hexagonal Fe₂CoPd (space group #187), keeping the Fe₂CoNi lattice
functional: LDA
density of states within about 0.2 eV of the Fermi level: 1.829 states/eV per atom
mean Fermi velocity: 2.310 10⁵ m/s
spin polarisation near the Fermi level: 27.81 %
largest spin moment on one atom: 0.799 μB

V2Rh2In (space group I4/mmm)
functional: MACE-MPA-0 (machine-learned potential)
volume: 15 Å³ per atom

orthorhombic CoPd (space group #62)
functional: EAM (force field)
volume: 13 Å³ per atom

tetragonal Ti₃Co₅Al₂ (space group #123)
functional: MGGAC
calculated band gap: 0.0 eV

tetragonal Ta₃Ag₂ (space group #139)
functional: r2SCAN+rVV10
density of states within about 0.2 eV of the Fermi level: 0.568 states/eV per atom

monoclinic Ge₃Si₃C₂ (space group #6), (001) biaxial strain, ε = +1%
functional: GFN1-xTB (tight binding)
calculated band gap: 0.0 eV

tetragonal YLuZr₆Cu₄ (space group #107)
functional: LDA
calculated band gap: 0.0 eV

orthorhombic Cu₂SiS₂Se (space group #44)
functional: PET-OMAD-S (machine-learned potential)
shear modulus (Hill average): 31.92 GPa
Young's modulus (Hill average): 84.90 GPa
Poisson's ratio (Hill average): 0.330
longitudinal speed of sound in a polycrystal: 5.254 km/s
transverse speed of sound in a polycrystal: 2.648 km/s
elastic Debye temperature: 336.5 K

rhombohedral Sn₂Cd₃S₂Se₃ (space group #160)
functional: PBEsol
volume: 23 Å³ per atom

rhombohedral Ni₂RuAl₄ (space group #160)
functional: MACE-MPA-0 (machine-learned potential)
formation energy: -0.2 eV per atom

monoclinic La₄NbAs₂Te (space group #10), keeping the La₄SbAs₂Te lattice
functional: PET-MAD-S 1.6 (machine-learned potential)
shear modulus (Hill average): 20.57 GPa
Young's modulus (Hill average): 52.76 GPa
Poisson's ratio (Hill average): 0.282
longitudinal speed of sound in a polycrystal: 3.363 km/s
transverse speed of sound in a polycrystal: 1.852 km/s
elastic Debye temperature: 193.5 K

trigonal Hf₄ZrS₉Te (space group #156), (0001) biaxial strain, ε = +0.5%
functional: rev-vdW-DF2
density of states within about 0.4 eV of the Fermi level: 0.190 states/eV per atom
energy relative to the unstrained cell: 0.532 meV/atom
mean in-plane stress, positive in tension: 0.725 GPa

rhombohedral Cd₄Zn₃S₆Se (space group #160)
functional: Stillinger-Weber (force field)
elastic constant C44: 33.35 GPa
Poisson's ratio (Hill average): 0.281
longitudinal speed of sound in a polycrystal: 5.120 km/s
transverse speed of sound in a polycrystal: 2.824 km/s
elastic Debye temperature: 329.9 K

tetragonal Nb₅Fe₄Au (space group #123)
functional: r2SCAN
remark: doubtful
shear modulus (Hill average): 54.02 GPa
Young's modulus (Hill average): 146.8 GPa
elastic constant C11: 242.2 GPa
elastic constant C12: 128.0 GPa
elastic constant C13: 143.9 GPa
elastic constant C33: 241.0 GPa

monoclinic SnCd₅S₂Se₄ (space group #12), keeping the SnGe₅S₂Se₄ lattice
functional: PBEsol
density of states within about 0.4 eV of the Fermi level: 0.103 states/eV per atom

hexagonal Zr₃Ti₃GaBi₂ (space group #189), +2.4% (0001) biaxial strain, out-of-plane dimension fixed
functional: BLYP
density of states within about 0.2 eV of the Fermi level: 0.395 states/eV per atom